Computed values

CaCdF6Pb (P-3m1)
functional: GLLB-SC
calculated excess of the least direct gap over the band gap in GLLB-SC: 1.00 eV

CaMgTe2 (R-3m)
functional: GLLB-SC
calculated excess of the least direct gap over the band gap in GLLB-SC: 0.82 eV

AgCl4Ga (P-42c)
functional: GLLB-SC
calculated excess of the least direct gap over the band gap in GLLB-SC: 0.00 eV

AlGeO6Sb (P4_2nm)
functional: GLLB-SC
calculated excess of the least direct gap over the band gap in GLLB-SC: 0.00 eV